Simulation summary

Calculations on rhombohedral CaAl$_{2}$B$_{2}$O$_{7}$ (space group R32) (at 2 GPa) with DFT (PBEsol) (remark: without LO-TO splitting) yield a top zone-centre optical mode of 1287 cm-1.
With PBEsol+U, we obtain for monoclinic Ag$_{2}$AuCoO$_{4}$ (space group Pm) a net magnetization of 0.00 μB/atom.